Simulation summary

- Sc$_3$Co$_6$Cd$_2$In [C2/m, No. 12]: PBEsol+SOC net magnetic moment 0.08 μB per atom
- GeS2 [Pna21]: DSH calculated smallest direct gap 4.207 eV
- BaGa3Al4 [P4/mmm]: r2SCAN resistivity from phonons at 300 K (in the basal plane) 13.12 μΩ cm, resistivity from phonons at 300 K (along c) 61.65 μΩ cm, electron-phonon coupling constant λ 0.283, electrons' mean free path at 300 K 14.50 nm
- ScZrN [P-6m2], -1.5% biaxial strain in the (11-20) plane: PBEsol density of states within about 0.2 eV of the Fermi level 0.360 states/eV per atom, energy relative to the unstrained cell 6.101 meV/atom, mean in-plane stress, positive in tension -4.357 GPa
- CsZnAlF6 [P312]: HSE06 calculated band gap 7.82 eV
- B20 PtAl [P2$_1$3, No. 198], +3.6% [111] uniaxial strain, lateral dimensions fixed: MEAM (force field) (remark: without LO-TO splitting) highest zone-center phonon frequency 417 cm⁻¹
- FeInAl$_2$ [I4/mmm, No. 139]: r2SCAN (remark: doubtful) lowest optical phonon at the zone centre (negative if imaginary) 106.7 cm⁻¹
- AgBa$_2$TlI$_6$ [R3, No. 146]: HSE06 calculated smallest direct gap 3.908 eV